DFT results

| crystal | symmetry | case | theory | remark | result |
|---|---|---|---|---|---|
| NaNi3B | P6/mmm, no. 191 | - | DFT-PBE | - | heat of formation -0.03 eV/atom |
| Pb3SSe2 | P-3m1, no. 164 | - | DFT-PBEsol | without LO-TO splitting | highest optical phonon frequency at Γ 201 cm⁻¹ |
| HCdOCl | P63mc, no. 186 | -1.2% strain applied along the [11-20] axis | DFT-PBE | - | frequency of the lowest Γ-point optical mode (negative values denote imaginary frequencies) 11.09 cm⁻¹; orientationally averaged electronic relative permittivity ε_r,∞ 3.466; orientationally averaged refractive index in the long-wavelength limit 1.862 |
| B2 RuAl | Pm-3m | +2.4% biaxial strain in the (001) plane | DFT-PBEsol | - | frequency of the lowest Γ-point optical mode (negative values denote imaginary frequencies) 299.9 cm⁻¹ |